[G0W0+BSE] BaScF5 (P4/mmm): binding energy of the lowest direct exciton = 1.791 eV, energy of the lowest bright exciton = 8.004 eV, refractive index at 589 nm with excitons = 1.670
[HSE06+BSE] AcScSeO6 (P312): binding energy of the lowest direct exciton = 0.767 eV, refractive index at 589 nm with excitons = 2.014
[HSE06+BSE] GdAlO3 (R-3c) (remark: doubtful): binding energy of the lowest direct exciton = 1.000 eV, energy of the lowest bright exciton = 5.517 eV, refractive index at 589 nm with excitons = 1.950
[HSE06+BSE] MgAgCl3 (R-3), +4.5% biaxial strain in the (0001) plane, other dimensions held: binding energy of the lowest direct exciton = 0.774 eV, energy of the lowest bright exciton = 3.896 eV, refractive index at 589 nm with excitons = 1.921
[G0W0+BSE] Al2HF5 (C2): binding energy of the lowest direct exciton = 1.806 eV, energy of the lowest bright exciton = 9.211 eV, refractive index at 589 nm with excitons = 1.425
[HSE06+BSE] Cs2InCl5 (I4mm): binding energy of the lowest direct exciton = 1.865 eV, energy of the lowest bright exciton = 3.554 eV, refractive index at 589 nm with excitons = 1.752
[HSE06+BSE] LaSBr (P4/nmm) (remark: doubtful): binding energy of the lowest direct exciton = 0.602 eV, energy of the lowest bright exciton = 3.291 eV, refractive index at 589 nm with excitons = 2.433
[HSE06+BSE] BSeF (Amm2): binding energy of the lowest direct exciton = 1.396 eV, energy of the lowest bright exciton = 2.104 eV